Simulation summary

amorphous HfO2 with 6.7 OH per nm², reaction O-H* + Hf(OiPr)4 → O-Hf(OiPr)3* + iPrOH (Hf(OiPr)4 = tetraisopropoxohafnium), 2.39 nm² cell, gas at 10 Pa | transition-state theory on optB88-vdW//r²SCAN+rVV10 (remark: r2SCAN+rVV10 missed its lab check on sticking probabilities; one patch of a glass that a learned potential made) | base-10 logarithm of the per-site net rate in s⁻¹ at 150 °C, assuming no competing reactions -0.4 | base-10 logarithm of the per-site net rate in s⁻¹ at 250 °C, assuming no competing reactions 3.0 | base-10 logarithm of the per-site net rate in s⁻¹ at 350 °C, assuming no competing reactions 4.0 | base-10 logarithm of the per-site net rate in s⁻¹ at 450 °C, assuming no competing reactions 4.0
bare TiN(100), reaction MoCl5 → MoCl4* + Cl* at a full inhibitor layer of octylphosphonic acid (bound by OctPO3H2 → PC8H18O3* + ½ H2; 5.0 per nm²), less one molecule per cell,, 1.78 nm² cell, gas at 10 Pa | transition-state theory on optB88-vdW//r²SCAN+rVV10 (remark: not checked against measurements; an unconfirmed saddle; each molecule is taken to wait as the bound ion; the adsorbed precursor is ionized, so this holds only at about one per cell; with estimated vibrations) | Arrhenius activation energy of the surface reaction starting from the adsorbed state at 400 °C 0.57 eV | base-10 logarithm of the unimolecular rate constant from the adsorbed state in s⁻¹ at 400 °C 6.5 | log10 of the gross forward rate per site in s⁻¹ at 400 °C, not corrected for the reverse reaction 4.0